First-principles data

| compound | space group | system | theory | result |
|---|---|---|---|---|
| ordered GaP0.5As0.5 | P3m1 | +3.38% [11-20]/[1-100] shear strain | MACE-MPA-0+D3(BJ) (machine-learned potential) | lowest optical phonon frequency at Γ (imaginary shown as negative) 39.88 1/cm |
| SO2 | P2_12_12_1 | +1.5% [001]/[010] shear strain | HSE06+BSE | EB of the lowest-lying direct exciton 3.619 eV; lowest bright exciton energy 3.304 eV |